Q: What does DFT (PBEsol) give for In2Se (indium(I) selenide) in Pnnm (at a pressure of 4 GPa)?
A: The calculated band gap is 0.0 eV.